First-principles data

With r2SCAN+rVV10, we obtain for HfGeF8 (space group C2/c) a magnetic moment per atom of 0.00 μ_B/atom. With DFT-r2SCAN, we obtain for SrNdCrRuO$_6$ (space group P2$_1$) a shear modulus of elasticity of 77 GPa and a Young's modulus E of 202 GPa. Calculations on Cu4OI2 (space group C2/m) with r2SCAN+rVV10 yield a mass density of 5.53 g cm⁻³, an energy above the lowest-energy combination of other phases of 181 meV/atom and an energy of cohesion of 3.34 eV atom⁻¹. With DFT-r2SCAN, we obtain for In2RuO5 (space group P1) a magnetic moment per atom of 0.00 μ_B/atom.